CoHf2N2 (space group I4/mmm) by r2SCAN (remark: metallic, and in good metals electrons carry most of the heat) => bulk over shear modulus 1.52, longitudinal sound speed 6.18 km/s, transverse sound speed 3.66 km/s, mean sound speed 4.05 km/s, Debye temperature 532 K, minimum lattice thermal conductivity 1.5 W/(m K)
zinc orthotitanate (Zn2TiO4) (space group C2, no. 5) by r2SCAN shifted to the HSE06 gap => refractive index at long wavelengths 2.10, electronic permittivity 4.43, refractive index at 589 nm 2.17, birefringence at long wavelengths 0.026, birefringence at 589 nm 0.030, Abbe number 25; vs experiment: Zn2TiO4 (Fd-3m): refractive index 2.17 (at 589 nm)
AgB3O5 (space group Pna2_1, no. 33) by r2SCAN shifted to the HSE06 gap => refractive index at long wavelengths 1.76, electronic permittivity 3.11, refractive index at 589 nm 1.79, birefringence at long wavelengths 0.046, birefringence at 589 nm 0.046, Abbe number 48
Yb2Cu2O5 (space group Pna21) by r2SCAN => nearest neighbours (Cu–O) 1.92 Å, nearest neighbours (Yb–O) 2.19 Å